SrMg$_{2}$As$_{2}$(10$\bar{1}$1) surface (space group P$\bar{3}$m1, No. 164), t$_{film}$ = 6.8 Å by rSCAN (remark: doubtful: it includes the strain energy of another functional's geometry) => γ$_{surf}$ 0.54 J/m^2
LaAg2Al2 (space group I4/mmm), (100) surface, 4.5 Å film by HSE12s (remark: doubtful: it includes the strain energy of another functional's geometry) => γ$_{surf}$ 1.16 J/m^2
TiCo(010) surface (space group Pnma, No. 62), t$_{film}$ = 12.2 Å by SevenNet-l3i5 (machine-learned potential) => γ$_{surf}$ 1.67 J/m^2
Mg$_{3}$PdCu(100) surface (space group Cmcm, No. 63), t$_{film}$ = 4.5 Å by r2SCAN meta-GGA => γ$_{surf}$ 1.02 J/m^2
Y$_{2}$PdGa(110) surface (space group Fm$\bar{3}$m, No. 225), t$_{film}$ = 7.4 Å by MACE-MPA-0 (machine-learned potential) => γ$_{surf}$ 0.89 J/m^2
PdAu2Sn4 (space group C2/m), (010) surface, 10.4 Å film by GGA-PBEsol => γ$_{surf}$ 0.92 J/m^2
Cd$_{5}$HgTe$_{6}$(100) surface (space group C2, No. 5), t$_{film}$ = 13.8 Å by HSE06 hybrid DFT => γ$_{surf}$ 0.24 J/m^2
ScFe$_{4}$As$_{2}$(100) surface (space group P4$_{2}$/mnm, No. 136), t$_{film}$ = 10.4 Å by r2SCAN meta-GGA (remark: doubtful) => γ$_{surf}$ 1.47 J/m^2
Ga$_{3}$Al$_{2}$P$_{4}$Sb(010) surface (space group Cm, No. 8), t$_{film}$ = 3.9 Å by r2SCAN+SOC (remark: doubtful: it includes the strain energy of another functional's geometry) => γ$_{surf}$ 0.65 J/m^2
Sc4ZrZn (space group P4/mmm), (110) surface, 6.8 Å film by HSE06 hybrid DFT (remark: doubtful: it includes the strain energy of another functional's geometry) => γ$_{surf}$ 1.35 J/m^2
LaVN2 (space group P3121), (10-10) surface, 11.2 Å film by HSE12s (remark: doubtful: it includes the strain energy of another functional's geometry) => γ$_{surf}$ 0.66 J/m^2
Heusler Co2MnGa (space group Fm-3m), (110) surface, 4.0 Å film by vdW-DF-cx (remark: doubtful: it includes the strain energy of another functional's geometry) => γ$_{surf}$ 2.66 J/m^2